DFT results

RuY (P63/mmc, hexagonal) by LDA → density of states within about 0.2 eV of the Fermi level 0.444 states/eV per atom, mean Fermi velocity 6.277 10⁵ m/s